First-principles data

Task: estimate the r²SCAN result for Mg2SiO4 [P-3m1].
Answer: phonon contribution to the Helmholtz free energy (T = 50 K) 87 meV/atom, phonon contribution to the Helmholtz free energy (T = 100 K) 87 meV/atom, phonon contribution to the Helmholtz free energy (T = 200 K) 82 meV/atom, phonon contribution to the Helmholtz free energy (T = 298 K) 71 meV/atom, phonon contribution to the Helmholtz free energy (T = 600 K) 6 meV/atom and phonon contribution to the Helmholtz free energy (T = 1000 K) -132 meV/atom